Simulation summary

Within optPBE-vdW, MoTaAsP [Imm2, #44] is found to have a volume of 16.3 Å³/atom. Within HSE, NiAlPb [F-43m] is found to have a density of states within about 0.2 eV of the Fermi level of 0.271 states/eV per atom and a mean Fermi velocity of 12.07 10⁵ m/s. Within HSE, PbInAlMgO6 [R3, #146] is found to have a volume of 11.3 Å³/atom. Sn3GaMg4Ba2 [P-4m2, #115] (ε_[001] = +0.5%, uniaxial) was studied in PET-OMat-S (machine-learned potential), where its volume equals 29.1 Å³/atom. Y2TaN3O [Immm] was studied in HISS, where its volume equals 13.4 Å³/atom. kesterite-type SnZnCu2S4 was studied in TPSSh, where its theoretical band gap equals 1.07 eV. NiPdCo [Imm2, #44] (under biaxial strain of -0.8% in the (001) plane) was studied in EAM (force field), where its energy relative to the unstrained cell equals 1.170 meV/atom and its mean in-plane stress, positive in tension equals -1.879 GPa. Mn2Fe3Pt2Ni3 [P4/mmm] was studied in GGA-PBEsol (remark: doubtful), where its energy of formation equals -0.06 eV/atom.